According to one-shot HSE06 on r2SCAN+rVV10 orbitals and geometries, a free-standing (101) film of 12 cation layers cut from polar orthorhombic (Pca21) Hf0.5Zr0.5O2 (polar axis c, Hf and Zr in alternate planes, with 1 × (F⁻ added on the positive face and O replaced by F on the negative face) per 37 Å² cell) (remark: not checked against measurements; the bare film is only metastable) has an energy change from the bare film (per pair of charges put on the faces, taking up HF and giving off H2O, negative if favorable) of -4.278 eV and a change in ionisation energy from the bare film (from the bulk band edge, mean of both faces) of 0.50 eV.
At the HSE06 on r2SCAN+rVV10 geometries level, a Pca2_1 ZrO2 (101) slab in vacuum (8 cation layers) (polar c direction, ε∥ = +3% (biaxial), each 39 Å² cell carrying 1 extra OH⁻ on its positive surface and 1 extra H⁺ on its negative surface) (remark: not checked against measurements; the bare film is only metastable) shows an energy change from the bare film (per pair of charges put on the faces, taking up H2O, negative if favorable) of -2.033 eV.
At the HSE06 on r2SCAN+rVV10 geometries level, a free-standing (101) film of 8 cation layers cut from polar orthorhombic (Pca21) HfO2 (polar axis c, with 1 × (NH2⁻ added on the positive face and H⁺ added on the negative face) per 36 Å² cell) (remark: not checked against measurements; the bare film is only metastable) shows an energy change from the bare film (per pair of charges put on the faces, taking up NH3, negative if favorable) of -2.417 eV.